First-principles data

We ran BLYP on Sc₃Ni [Cmcm, no. 63] (-1.5% biaxial strain parallel to (001)) and found that its DOS within ~0.2 eV of EF is 1.411 states/eV per atom.
We ran r²SCAN+rVV10 on VNi₂Al [P4/mmm, no. 123] and found that its DOS within ~0.2 eV of EF is 0.879 states/eV per atom and its avg. Fermi velocity vF is 3.314 10⁵ m/s.
When Ba₅Cd [C2/m, no. 12] is calculated with DFT-r2SCAN, the DOS within ~0.2 eV of EF is 1.240 states/eV per atom, the Hill shear modulus is 6.64 GPa, the Young's modulus E in the Hill approximation is 16.27 GPa, the VRH Poisson's ratio is 0.225, the speed of sound (longitudinal, polycrystalline) is 2.178 km/s and the S-wave velocity of the polycrystalline material is 1.298 km/s.
When Ba2Mn2Rh2As3P [C2] (at 4.5 GPa) is calculated with DFT-PBEsol, the DOS within ~0.2 eV of EF is 0.536 states/eV per atom.
We ran SOGGA on BaCu₂P₂ [I4/mmm, no. 139] and found that its DOS within ~0.2 eV of EF is 0.470 states/eV per atom.
When Mg₂Cd₃InCu₂ [C222, no. 21] (fixed Mg₂Cd₃AgCu₂ cell) is calculated with DFT-HSE06 (remark: doubtful), the DOS within ~0.2 eV of EF is 0.270 states/eV per atom.
We ran rSCAN on Tl₃GaAlSb₅ [Imm2, no. 44] (+1.6% biaxial strain parallel to (010)) and found that its DOS within ~0.2 eV of EF is 0.054 states/eV per atom.
When SnGeSe₃ [P3̄1m, no. 162] is calculated with rev-vdW-DF2, the DOS within ~0.2 eV of EF is 0.425 states/eV per atom, the Hill shear modulus is 13.22 GPa, the Young's modulus E in the Hill approximation is 34.68 GPa, the elastic modulus C11 is 68.68 GPa, the elastic modulus C12 is 27.85 GPa and the elastic modulus C13 is 16.82 GPa.
We ran r²SCAN+rVV10 on Co₃Si [P6₃/mmc, no. 194] (+3% uniaxial deformation along [11̄00], cell otherwise fixed) and found that its DOS within ~0.2 eV of EF is 0.953 states/eV per atom, its E(ε) − E(0) is 12.94 meV/atom and its axial stress under uniaxial loading (tensile positive) is 13.21 GPa.
When CeGa [Cmcm, no. 63] is calculated with DFT-PBEsol (remark: doubtful), the DOS within ~0.2 eV of EF is 3.905 states/eV per atom.
When TaNb₂CN₂ [P3m1, no. 156] (fixed TaW₂CN₂ cell) is calculated with DFT (LDA), the DOS within ~0.2 eV of EF is 0.378 states/eV per atom.
When AgCuSe₆ [C2/m, no. 12] (-2% biaxial strain parallel to (100)) is calculated with rev-vdW-DF2, the DOS within ~0.2 eV of EF is 0.371 states/eV per atom, the E(ε) − E(0) is 2.886 meV/atom and the avg. in-plane stress (+ = tension) is -0.914 GPa.